DFT results

| Formula | System | Functional | Remark | ¹⁷O C_Q [MHz] |
|---|---|---|---|---|
| amorphous InGaZnO4 with a low mass density of 4.75 g cm⁻³ | O atom (bonded to 1 In, 1 Ga and 2 Zn; 3.29 Å from the defect) at an O vacancy holding one H (charge +1; as H on metal; the missing O was bonded to 1 In, 2 Ga and 1 Zn; nearest metals Ga at 1.9 Å, Ga at 2.2 Å, In at 2.3 Å, Zn at 2.5 Å and Ga at 3.0 Å) | HSE06 on r2SCAN geometries | such values missed their lab check; a learned potential made the glass | 2.60 |